Computed values

r²SCAN+D4 run on As2P12Se6 (space group P1) finished: E_form = -0.03 eV atom⁻¹
r²SCAN+rVV10 run on Rb₂CuInCl₆ (space group Cmc2₁), no spin finished: E_form = -1.66 eV atom⁻¹